First-principles data

According to r2SCAN, CaPtAs2O8 (C2/m) (remark: doubtful: two programs disagree under PBEsol) has a mean electron mass of 1.65 electron masses.